Q: What does PBEsol ΔSCF on r2SCAN+rVV10 geometries give for a surface Zn atom (bonded to 3 O, and to Cl of the adsorbate; 0.1 Å below the adsorbate-free surface's top heavy atom) beside the adsorbed product of the step Si2Cl6 → SiCl3* + SiCl3* (SiCl3 = trichlorosilyl) on clean (10-10) surface of wurtzite ZnO (areal coverage of 0.75 per square nanometer) (remark: its lab check passed, but had no case like this; its calibration, in a metal, may not carry over; the product may have lower forms)?
A: The core-level Zn 2p3/2 binding energy (from the vacuum level of the adsorbate-free surface, calibrated to one measured line) is 1026.31 eV.